Calculated properties

r²SCAN gives trigonal SrMnWO₆ (P312, No. 149) a harmonic mean of the directional hole effective masses of 1.871 mₑ, a modulus of rigidity (Hill average) of 49.74 GPa, a polycrystalline Young's modulus (Hill) of 129.7 GPa, a C11 of 243.5 GPa, a C12 of 111.0 GPa and a C13 of 62.48 GPa.

r²SCAN gives rhombohedral Pb₂Zn₃S₅ (R3m, No. 160) (P = 3 GPa) a harmonic mean of the directional hole effective masses of 0.595 mₑ.

HSE06 predicts that orthorhombic YBO₂Se (Cmc2₁, No. 36) (+2.4% [010] uniaxial strain) (remark: doubtful) has a harmonic mean of the directional hole effective masses of 0.683 mₑ.

LDA predicts that orthorhombic K₂PdSe₂ (Cmc2₁, No. 36) (at the lattice parameters of K₂PdS₂) (remark: doubtful) has a harmonic mean of the directional hole effective masses of 2.369 mₑ.

r²SCAN predicts that rhombohedral Cd₅Zn₂S₆Se (R3m, No. 160) has a harmonic mean of the directional hole effective masses of 0.384 mₑ.

r²SCAN predicts that tetragonal AlGaS₂Te (P4₃, No. 78) has a harmonic mean of the directional hole effective masses of 1.707 mₑ and an energy relative to the Pmm2 ordering of 0.237 meV/atom.

r²SCAN predicts that trigonal Cd₅ZnS₃Se₃ (P3m1, No. 156) has a harmonic mean of the directional hole effective masses of 0.332 mₑ.

r²SCAN gives cubic YGaBr₆ (Fm3̄m, No. 225) (remark: doubtful) a harmonic mean of the directional hole effective masses of 1.212 mₑ.

mBJ predicts that anti-La2O3-type magnesium nitride ((112̄0) plane strained biaxially by +3%, remaining dimensions unchanged) has a harmonic mean of the directional hole effective masses of 0.578 mₑ.

AM05 predicts that PbZn2O3 (Immm) has a harmonic mean of the directional hole effective masses of 0.781 mₑ.

optB88-vdW predicts that triclinic Li₂Al₂SeS₃ (P1, No. 1) (P1 configuration, 58% heteroatomic pairs) has a harmonic mean of the directional hole effective masses of 0.951 mₑ.

rSCAN gives tetragonal K₃In₂Br₅ (I4/mmm, No. 139) a harmonic mean of the directional hole effective masses of 0.443 mₑ.

r²SCAN predicts that orthorhombic BiSbOTe₂ (Cmc2₁, No. 36) has a harmonic mean of the directional hole effective masses of 0.438 mₑ.

PBEsol gives rhombohedral SrLa₂PbO₆ (R3̄, No. 148) a harmonic mean of the directional hole effective masses of 1.137 mₑ and a median optical transition energy of 7.040 eV.

PBEsol gives ZrTiPd2Si2 (R3m) a harmonic mean of the directional hole effective masses of 0.769 mₑ.

r²SCAN+D3(BJ)-ATM predicts that monoclinic SrCaV₂O₇ (C2, No. 5) has a harmonic mean of the directional hole effective masses of 3.136 mₑ.

optPBE-vdW gives monoclinic lithium orthoantimonate (C2/m, No. 12) (remark: doubtful) a harmonic mean of the directional hole effective masses of 2.273 mₑ.

r²SCAN gives LiAlC (P63/mmc) a harmonic mean of the directional hole effective masses of 0.613 mₑ.

mTASK predicts that cubic MgZrIrIn (F4̄3m, No. 216) has a harmonic mean of the directional hole effective masses of 0.522 mₑ.

LAK predicts that CaSe (R-3m) (remark: doubtful) has a harmonic mean of the directional hole effective masses of 1.301 mₑ.

PBEsol predicts that hexagonal LiSr₂AgP₂ (P6̄m2, No. 187) has a harmonic mean of the directional hole effective masses of 0.137 mₑ, a modulus of rigidity (Hill average) of 39.64 GPa, a polycrystalline Young's modulus (Hill) of 96.25 GPa, a C11 of 129.8 GPa and a C12 of 36.82 GPa.

optB88-vdW predicts that tetragonal Zn₄O₃S (I4̄2m, No. 121) (-1.6% [110] uniaxial strain) has a harmonic mean of the directional hole effective masses of 0.452 mₑ.

rev-vdW-DF2 gives CoRh3As4P4 (P1) a harmonic mean of the directional hole effective masses of 0.230 mₑ.

r²SCAN+D3(BJ) predicts that C7H8O2Te (P-1) (at 2 GPa) (remark: doubtful: two programs disagree under rVV10) has a harmonic mean of the directional hole effective masses of 1.589 mₑ.